Simulation summary

Within r2SCAN+U, calcium manganese pyrophosphate (No. 14) is found to have an electric field gradient Vzz at Ca of -1.08 ×10²¹ V/m², a Ca quadrupolar asymmetry parameter ηQ of 0.47, a Ca quadrupolar coupling constant CQ (absolute value) of 1.06 MHz, a highest NQR transition frequency for Ca of 0.223 MHz, an electric field gradient Vzz at Mn of 5.86 ×10²¹ V/m² and a Mn quadrupolar asymmetry parameter ηQ of 0.37. Within r2SCAN meta-GGA, Pt3Fe (No. 59) is found to have an electric field gradient Vzz at Fe of -1.75 ×10²¹ V/m² and a Fe quadrupolar asymmetry parameter ηQ of 0.48. Within r2SCAN meta-GGA, Ga3InCa3 (No. 12) is found to have an electric field gradient Vzz at In of 5.62 ×10²¹ V/m², an In quadrupolar asymmetry parameter ηQ of 0.81, an In quadrupolar coupling constant CQ (absolute value) of 105 MHz and a highest NQR transition frequency for In of 16.5 MHz. Within r2SCAN meta-GGA, BaCu2Ga5 (Immm) is found to have an electric field gradient Vzz at Ba of 3.57 ×10²¹ V/m², a Ba quadrupolar asymmetry parameter ηQ of 0.02, a Ba quadrupolar coupling constant CQ (absolute value) of 20.4 MHz, a highest NQR transition frequency for Ba of 10.2 MHz, an electric field gradient Vzz at Cu of 0.60 ×10²¹ V/m² and a Cu quadrupolar asymmetry parameter ηQ of 0.57. PdMnSc2 (No. 123) was studied in r2SCAN meta-GGA, where its electric field gradient Vzz at Sc equals 0.50 ×10²¹ V/m², its Sc quadrupolar asymmetry parameter ηQ equals 0.00, its Sc quadrupolar coupling constant CQ (absolute value) equals 2.65 MHz, its highest NQR transition frequency for Sc equals 0.568 MHz, its electric field gradient Vzz at Mn equals 2.39 ×10²¹ V/m² and its Mn quadrupolar asymmetry parameter ηQ equals 0.00. SnIrSc (No. 189) was studied in r2SCAN meta-GGA, where its electric field gradient Vzz at Sc equals 1.90 ×10²¹ V/m², its Sc quadrupolar asymmetry parameter ηQ equals 0.62, its Sc quadrupolar coupling constant CQ (absolute value) equals 10.1 MHz, its highest NQR transition frequency for Sc equals 2.07 MHz, its electric field gradient Vzz at Sn equals 13.2 ×10²¹ V/m² and its Sn quadrupolar asymmetry parameter ηQ equals 0.25. Within r2SCAN meta-GGA, Pd2NiCo (No. 2) is found to have an electric field gradient Vzz at Co of 2.42 ×10²¹ V/m², a Co quadrupolar asymmetry parameter ηQ of 0.42, a Co quadrupolar coupling constant CQ (absolute value) of 24.6 MHz, a highest NQR transition frequency for Co of 5.17 MHz, an electric field gradient Vzz at Ni of 1.48 ×10²¹ V/m² and a Ni quadrupolar asymmetry parameter ηQ of 0.17. Within r2SCAN meta-GGA, In5Rh4Ru (No. 123) is found to have an electric field gradient Vzz at Ru of 2.92 ×10²¹ V/m², a Ru quadrupolar asymmetry parameter ηQ of 0.00, a Ru quadrupolar coupling constant CQ (absolute value) of 32.5 MHz and a highest NQR transition frequency for Ru of 9.74 MHz. Within r2SCAN+rVV10, C23H12OS2 (No. 5) is found to have an electric field gradient Vzz at O of -17.8 ×10²¹ V/m², an O quadrupolar asymmetry parameter ηQ of 0.35, an O quadrupolar coupling constant CQ (absolute value) of 11.0 MHz and a highest NQR transition frequency for O of 3.23 MHz. In2Ag2Sr (No. 12) was studied in r2SCAN meta-GGA, where its electric field gradient Vzz at In equals 4.61 ×10²¹ V/m², its In quadrupolar asymmetry parameter ηQ equals 0.19, its In quadrupolar coupling constant CQ (absolute value) equals 86.1 MHz and its highest NQR transition frequency for In equals 14.3 MHz. Be5Co (No. 216) was studied in r2SCAN meta-GGA, where its electric field gradient Vzz at Co equals 0.00 ×10²¹ V/m². chalcopyrite AlGaAs2 (No. 122) was studied in r2SCAN meta-GGA, where its electric field gradient Vzz at Ga equals 0.016 ×10²¹ V/m², its Ga quadrupolar asymmetry parameter ηQ equals 0.00, its Ga quadrupolar coupling constant CQ (absolute value) equals 0.065 MHz, its highest NQR transition frequency for Ga equals 0.033 MHz, its electric field gradient Vzz at Al equals 0.00 ×10²¹ V/m² and its electric field gradient Vzz at As equals -4.78 ×10²¹ V/m². Within r2SCAN+U, Ni2Mn3FeP6O24 (No. 1) is found to have an electric field gradient Vzz at Fe of 1.91 ×10²¹ V/m² and a Fe quadrupolar asymmetry parameter ηQ of 0.72. SnRhSr4 (No. 15) was studied in r2SCAN meta-GGA, where its electric field gradient Vzz at Rh equals -8.42 ×10²¹ V/m², its Rh quadrupolar asymmetry parameter ηQ equals 0.33, its electric field gradient Vzz at Sn equals 14.4 ×10²¹ V/m² and its Sn quadrupolar asymmetry parameter ηQ equals 0.16. Zn3Pt4MgCa2 (No. 115) was studied in r2SCAN meta-GGA, where its electric field gradient Vzz at Ca equals 0.74 ×10²¹ V/m², its Ca quadrupolar asymmetry parameter ηQ equals 0.08, its Ca quadrupolar coupling constant CQ (absolute value) equals 0.727 MHz, its highest NQR transition frequency for Ca equals 0.156 MHz, its electric field gradient Vzz at Mg equals 0.27 ×10²¹ V/m² and its Mg quadrupolar asymmetry parameter ηQ equals 0.00. Al2Ca5P6 (No. 55) was studied in r2SCAN meta-GGA, where its electric field gradient Vzz at Al equals 2.48 ×10²¹ V/m², its Al quadrupolar asymmetry parameter ηQ equals 0.10, its Al quadrupolar coupling constant CQ (absolute value) equals 8.80 MHz and its highest NQR transition frequency for Al equals 2.63 MHz. C14 Laves phase Ag2K was studied in r2SCAN meta-GGA, where its electric field gradient Vzz at K equals -0.74 ×10²¹ V/m², its K quadrupolar asymmetry parameter ηQ equals 0.00, its K quadrupolar coupling constant CQ (absolute value) equals 1.08 MHz and its highest NQR transition frequency for K equals 0.542 MHz. MgAg4Al2 (I4/mmm) was studied in r2SCAN meta-GGA, where its electric field gradient Vzz at Mg equals 1.25 ×10²¹ V/m², its Mg quadrupolar asymmetry parameter ηQ equals 0.00, its Mg quadrupolar coupling constant CQ (absolute value) equals 6.03 MHz, its highest NQR transition frequency for Mg equals 1.81 MHz, its electric field gradient Vzz at Ag equals 8.30 ×10²¹ V/m² and its Ag quadrupolar asymmetry parameter ηQ equals 0.11. Within r2SCAN meta-GGA, AlGaZnTa (No. 119) is found to have an electric field gradient Vzz at Ta of -11.0 ×10²¹ V/m², a Ta quadrupolar asymmetry parameter ηQ of 0.00, a Ta quadrupolar coupling constant CQ (absolute value) of 845 MHz, a highest NQR transition frequency for Ta of 181 MHz, an electric field gradient Vzz at Zn of -4.16 ×10²¹ V/m² and a Zn quadrupolar asymmetry parameter ηQ of 0.00. Al3PtSr3Ge2 (No. 189) was studied in r2SCAN meta-GGA, where its electric field gradient Vzz at Sr equals 2.02 ×10²¹ V/m², its Sr quadrupolar asymmetry parameter ηQ equals 0.89, its Sr quadrupolar coupling constant CQ (absolute value) equals 14.9 MHz, its highest NQR transition frequency for Sr equals 2.32 MHz, its electric field gradient Vzz at Al equals -1.92 ×10²¹ V/m² and its Al quadrupolar asymmetry parameter ηQ equals 0.49. Within r2SCAN meta-GGA, GaCa2SrO (No. 123) is found to have an electric field gradient Vzz at O of -0.24 ×10²¹ V/m², an O quadrupolar asymmetry parameter ηQ of 0.00, an O quadrupolar coupling constant CQ (absolute value) of 0.148 MHz and a highest NQR transition frequency for O of 0.044 MHz. LuNiSi2 (Cmcm) was studied in r2SCAN meta-GGA, where its electric field gradient Vzz at Lu equals 10.5 ×10²¹ V/m², its Lu quadrupolar asymmetry parameter ηQ equals 0.17, its Lu quadrupolar coupling constant CQ (absolute value) equals 888 MHz, its highest NQR transition frequency for Lu equals 190 MHz, its electric field gradient Vzz at Ni equals 0.29 ×10²¹ V/m² and its Ni quadrupolar asymmetry parameter ηQ equals 0.47. Within r2SCAN+U, Cs2MnAsO7C (No. 11) is found to have an electric field gradient Vzz at Cs of 6.09 ×10²¹ V/m², a Cs quadrupolar asymmetry parameter ηQ of 0.70, a Cs quadrupolar coupling constant CQ (absolute value) of 0.505 MHz, a highest NQR transition frequency for Cs of 0.103 MHz, an electric field gradient Vzz at Mn of 4.57 ×10²¹ V/m² and a Mn quadrupolar asymmetry parameter ηQ of 0.51. Within r2SCAN meta-GGA, CrMn5Fe2 (I4/mmm) is found to have an electric field gradient Vzz at Cr of 0.12 ×10²¹ V/m², a Cr quadrupolar asymmetry parameter ηQ of 0.00, a Cr quadrupolar coupling constant CQ (absolute value) of 0.436 MHz, a highest NQR transition frequency for Cr of 0.218 MHz, an electric field gradient Vzz at Fe of -7.48 ×10²¹ V/m² and a Fe quadrupolar asymmetry parameter ηQ of 0.38. Within r2SCAN meta-GGA, Ga2Ru3V (No. 123) is found to have an electric field gradient Vzz at V of 2.05 ×10²¹ V/m², a V quadrupolar asymmetry parameter ηQ of 0.00, a V quadrupolar coupling constant CQ (absolute value) of 2.58 MHz, a highest NQR transition frequency for V of 0.553 MHz, an electric field gradient Vzz at Ga of -0.84 ×10²¹ V/m² and a Ga quadrupolar asymmetry parameter ηQ of 0.00. Within r2SCAN meta-GGA, NiSc2N2 (I4/mmm) is found to have an electric field gradient Vzz at Ni of -3.57 ×10²¹ V/m², a Ni quadrupolar asymmetry parameter ηQ of 0.00, a Ni quadrupolar coupling constant CQ (absolute value) of 14.0 MHz, a highest NQR transition frequency for Ni of 6.98 MHz, an electric field gradient Vzz at Sc of 3.61 ×10²¹ V/m² and a Sc quadrupolar asymmetry parameter ηQ of 0.00. GaNi4Sr2Ge3 (No. 115) was studied in r2SCAN meta-GGA, where its electric field gradient Vzz at Sr equals 1.26 ×10²¹ V/m², its Sr quadrupolar asymmetry parameter ηQ equals 0.28, its Sr quadrupolar coupling constant CQ (absolute value) equals 9.26 MHz, its highest NQR transition frequency for Sr equals 1.53 MHz, its electric field gradient Vzz at Ga equals -3.69 ×10²¹ V/m² and its Ga quadrupolar asymmetry parameter ηQ equals 0.00. VNbTa4 (No. 12) was studied in r2SCAN meta-GGA, where its electric field gradient Vzz at Nb equals 1.33 ×10²¹ V/m², its Nb quadrupolar asymmetry parameter ηQ equals 0.51, its Nb quadrupolar coupling constant CQ (absolute value) equals 10.3 MHz, its highest NQR transition frequency for Nb equals 1.68 MHz, its electric field gradient Vzz at V equals -0.91 ×10²¹ V/m² and its V quadrupolar asymmetry parameter ηQ equals 0.66. Within r2SCAN meta-GGA, In2Ba5 (No. 15) is found to have an electric field gradient Vzz at In of 3.44 ×10²¹ V/m², an In quadrupolar asymmetry parameter ηQ of 0.84, an In quadrupolar coupling constant CQ (absolute value) of 64.2 MHz and a highest NQR transition frequency for In of 10.1 MHz. ReLi2Cl6 (No. 148) was studied in r2SCAN+rVV10, where its electric field gradient Vzz at Li equals 0.00 ×10²¹ V/m², its electric field gradient Vzz at Re equals 0.47 ×10²¹ V/m², its Re quadrupolar asymmetry parameter ηQ equals 0.49, its Re quadrupolar coupling constant CQ (absolute value) equals 21.9 MHz, its highest NQR transition frequency for Re equals 6.29 MHz and its electric field gradient Vzz at Cl equals 13.8 ×10²¹ V/m². Within r2SCAN meta-GGA, RuEuSr2O6 (No. 14) is found to have an electric field gradient Vzz at Sr of -4.51 ×10²¹ V/m², a Sr quadrupolar asymmetry parameter ηQ of 0.29, a Sr quadrupolar coupling constant CQ (absolute value) of 33.3 MHz, a highest NQR transition frequency for Sr of 5.51 MHz, an electric field gradient Vzz at Ru of -1.06 ×10²¹ V/m² and a Ru quadrupolar asymmetry parameter ηQ of 0.32. Ti2V4In3C3 (C2/c) was studied in r2SCAN meta-GGA, where its electric field gradient Vzz at Ti equals 1.95 ×10²¹ V/m², its Ti quadrupolar asymmetry parameter ηQ equals 0.27, its Ti quadrupolar coupling constant CQ (absolute value) equals 11.7 MHz and its highest NQR transition frequency for Ti equals 2.48 MHz.